Computed values

- Lu2MnFeO6 (space group P21/c): r2SCAN largest atomic moment 3.82 μB, magnetisation 0.43 T, lead of parallel spins over the best other order -107.2 meV per magnetic atom
- F1 Sb1 Sr2 (space group Pmmn, #59): r2SCAN formation energy -2.32 eV per atom
- Mo6 Se8 Ti1 (space group P1̄, #2): r2SCAN net magnetic moment 0.00 μB per atom
- Ni1 Se5 Zr1 (space group I4/mmm, #139): r²SCAN+rVV10 net magnetic moment 0.00 μB per atom
- As1 P3 Y5 (space group Cmcm, #63): HSE06 net magnetic moment 0.00 μB per atom
- Cd1 Ni2 O4 (space group I4₁/amd, #141): r²SCAN+U shear modulus 42 GPa, Young's modulus 115 GPa
- Mg4 Mn3 Ni1 O8 (space group C222, #21): r²SCAN+U bulk modulus 169 GPa
- Cu6 Mo1 (space group P2₁/m, #11), nonmagnetic calculation: r2SCAN volume 12.2 Å³ per atom
- Ga8 Mn4 Sc1 (space group I4/mmm, #139): r2SCAN shear modulus 54 GPa, Young's modulus 135 GPa
- GeWO5 (space group Cc): r²SCAN+rVV10 net magnetic moment 0.00 μB per atom
- O6 Ru1 Y2 Zn1 (space group P2₁/m, #11): r2SCAN volume 12.2 Å³ per atom
- Ge1 Sb4 Se4 (space group P3m1, #156): r²SCAN+D4 density 5.79 g/cm³, energy above competing phases 35 meV/atom